DFT results

[DFT-PBE] Al5BP6 (space group Cm): lattice parameter a = 12.53 angstrom, lattice constant b = 3.764 angstrom, c = 10.81 angstrom
[DFT-PBEsol] Cu3Au (space group P-6m2): DOS within ~0.4 eV of E_F = 0.314 states/eV per atom
[HSE06@PBE] zircon-type yttrium orthoarsenate (space group I4_1/amd): theoretical bandgap energy = 5.6 eV
[DFT (r2SCAN)] defect chalcopyrite cadmium aluminum selenide, neutral point defect V(Al) (site 1 of 2), cell size N_atoms = 35: avg. 1NN radial relaxation around the defect (+ outward, − inward) = -0.460 angstrom, displacement d_max of the most displaced host atom = 0.895 angstrom
[SCAN] FeB-type HfSi (space group Pnma), (001) surface, 10.5 Å film: vacuum work function = 4.1 eV
[DFT-PBE] AlGaN2 (space group Cm), point defect As(N) (site 4 of 6), substitution level 1/18: substitution energy = 4.1 eV
[rev-vdW-DF2] Pt2SSe3 (space group Cm), atomically thin sheet, 2 layers thick: energy of cleavage = 0.4 J/m2
[DFT-PBE] CoNi2Al3 (space group P-3m1), (10-10) surface, 14.0 Å film (remark: doubtful: it includes the strain energy of another functional's geometry): γ_surf = 2.0 J/m2
[DFT-PBEsol] ZrO2 (space group Ccce), Y substituting for Zr, under +2% of biaxial strain in the (110) plane, 1 in 8: net spin magnetization integrated over the cell = 0.933 μ_B, maximum spin magnetic moment on a single atom = 0.044 μ_B
[DFT-PBEsol] Ni2Fe3 (space group Immm), (001) slab, 6.6-Å-thick slab: net spin moment = 1.9 μB per atom
[DFT-PBEsol] L10 FeNi: lattice parameter a = 2.468 angstrom, c = 3.533 angstrom, theoretical density = 8.838 g/cm3, mean nearest-neighbour (NN) spacing = 2.468 angstrom, minimum distance between any two atoms = 2.468 angstrom; vs measured: a = 2.533, c = 3.582 Å (tetrataenite, tetraauricupride type, primitive tetragonal cell, Z=1); FeNi (tetrataenite, P4/mmm): density 8.28 g/cm³
[DFT-PBEsol] KMgSb (space group P63mc): theoretical lowest direct band-gap energy E_dir = 0.576 eV
[SCAN] In3PAsSb (space group Cm), (010) slab, 8.7-Å-thick slab: electron affinity (EA) = 3.9 eV
[MACE-MPA-0 (machine-learned potential)] Hf4S2Se3Te3 (space group P3m1), neutral point defect Te(Se) (site 2 of 3), vs. pure elements, 36 atoms/cell (remark: doubtful: it includes the strain energy of another functional's geometry): E_f = 1.0 eV
[WC] NbTaS8 (space group P422) (remark: doubtful): DOS within ~0.4 eV of E_F = 0.245 states/eV per atom
[PET-OMat-S (machine-learned potential)] LaIBr (space group P-6m2), neutral point defect Br(I), vs. pure elements, 24 atoms/cell (remark: doubtful: it includes the strain energy of another functional's geometry): E_f = -0.7 eV